LaMg3As3 [R-3] by r2SCAN meta-GGA -> net magnetic moment μ 0.00 μB per atom
K4Ag2Te [R-3m] by HSE06 hybrid DFT -> net magnetic moment μ 0.00 μB per atom
Co3Ni [P63/mmc] by DFT (PBE) -> net magnetic moment μ 1.40 μB per atom
Al(OH)F2 [I41/amd] by r2SCAN+rVV10 -> net magnetic moment μ 0.00 μB per atom
FeB2 [P6/mmm] by r2SCAN meta-GGA -> net magnetic moment μ 1.10 μB per atom
RbBi2IF6 [Imm2] by r2SCAN+rVV10 -> net magnetic moment μ 0.00 μB per atom
Zr2PdZn [Fm-3m] by DFT (PBE) -> net magnetic moment μ 0.00 μB per atom
Mg2NiSi [P63/mmc] by DFT (PBEsol) -> net magnetic moment μ 0.00 μB per atom
Tl2MnSnTe4 [I-42m] by DFT (PBE) -> net magnetic moment μ 0.00 μB per atom
RbCoH3 [Pm-3m] by r2SCAN meta-GGA -> net magnetic moment μ 0.20 μB per atom
Cs3SbS3 [Cmc21] by r2SCAN+rVV10 -> net magnetic moment μ 0.00 μB per atom
NbVBr2Cl4 [C2] by r2SCAN+U+rVV10 -> net magnetic moment μ 0.00 μB per atom
Cr2CH2 [P-3m1] by r2SCAN+rVV10 -> net magnetic moment μ 0.00 μB per atom
beta-nickel oxyhydroxide by r2SCAN+U -> net magnetic moment μ 0.00 μB per atom
Ti2Pd2Pb [P4/mbm] by r2SCAN meta-GGA -> net magnetic moment μ 0.00 μB per atom
PbThCl6 [F222] by DFT (PBE) -> net magnetic moment μ 0.00 μB per atom
NbTeBr3 [P2/c] by r2SCAN+rVV10 -> net magnetic moment μ 0.00 μB per atom
Sr4AsS2 [Cmmm] by r2SCAN+rVV10 -> net magnetic moment μ 0.14 μB per atom
Fe7Co4Si5 [Amm2] by DFT (PBE) -> net magnetic moment μ 0.99 μB per atom
CoScI4F [P-42c] by r2SCAN+U -> net magnetic moment μ 0.00 μB per atom
ScZrSi2 [P21/m] by r2SCAN meta-GGA -> net magnetic moment μ 0.00 μB per atom
NaLiCoS2 [P21/c] by r2SCAN meta-GGA -> net magnetic moment μ 0.00 μB per atom
YHBr [R-3m] by r2SCAN+rVV10 -> net magnetic moment μ 0.00 μB per atom
CsSmCdTe3 [Cmcm] by r2SCAN meta-GGA (remark: 4f moments left out) -> net magnetic moment μ 0.00 μB per atom